Calculated properties

We ran r2SCAN on AlAs (F-43m) (hydrostatic tensile loading) (remark: not checked against measurements) and found that its ideal hydrostatic tensile strength (first maximum of the true stress) is 12.5 GPa, its mean linear engineering strain corresponding to the ideal strength is 16 % and its σ<sub>ideal</sub>/(3B) is 0.055.